Calculated properties

1. Fe2Pb2O7 (Ima2): PBE+U volume 12.8 Å³/atom
2. Y2Al3BN6 (Cm): r2SCAN (remark: doubtful: it includes the strain energy of another functional's geometry) formation energy -1.27 eV/atom
3. cubic GeSiO4 (F-43m): PBEsol lowest optical phonon at the zone centre (negative if imaginary) -126.8 cm⁻¹
4. orthorhombic AgCu3Ni2Sn2 (Pmm2), +0.75% uniaxial strain parallel to [100]: PBEsol volume 14.1 Å³/atom
5. monoclinic W3MoSe2Te6 (Pm), -4.5% (001) biaxial strain: rev-vdW-DF2 volume 23.3 Å³/atom
6. orthorhombic TiPdSi2 (Pmc21), +1% (010) biaxial strain: PBE density of states within about 0.4 eV of the Fermi level 0.551 states/eV per atom, energy relative to the unstrained cell 1.438 meV/atom, mean in-plane stress, positive in tension 1.462 GPa
7. trigonal MgZn2O3 (P3m1), +1.5% equibiaxial strain in (0001), other strain components zero: rigid-ion Morse (force field) lowest optical phonon at the zone centre (negative if imaginary) 86.15 cm⁻¹
8. monoclinic YLuSi2O7 (C2): PBEsol volume 12.8 Å³/atom
9. orthorhombic Rb4MnFe3F12 (Cmmm): PBE+U largest spin moment on one atom 4.690 μB
10. BaCuO2 (Cmcm): MACE-MPA-0 (machine-learned potential) formation energy -1.77 eV/atom
11. orthorhombic GeSi2 (Imm2): Tersoff (force field) lowest optical phonon at the zone centre (negative if imaginary) 153.1 cm⁻¹
12. orthorhombic Ni8Ge3Si (Imm2), at 3 GPa: PBEsol lattice constant a 3.930 Å, lattice constant b 9.924 Å, lattice constant c 6.816 Å, density 8.940 g/cm³, mean distance to the nearest neighbour 2.329 Å, shortest distance from Ni to its first shell of neighbours 2.240 Å
13. trigonal IrPd (P-3m1): PBE volume 14.8 Å³/atom
14. tetragonal ZrO2 (P42/nmc): HSE06@PBE calculated smallest direct gap 6.205 eV [measured: ZrO2 (tetragonal, P42/nmc): smallest direct gap = 5.87 eV (film, nanostructure, 5 nm layers in Al2O3 nanolaminate, Al2O3 absorption subtracted, optical transmission and reflection)]
15. orthorhombic ZrHfS4 (Pmmn): HSE06@PBE calculated smallest direct gap 1.736 eV
16. rhombohedral ZnGeSe2 (R-3m): PET-MAD-S 1.6 (machine-learned potential) formation energy -0.34 eV/atom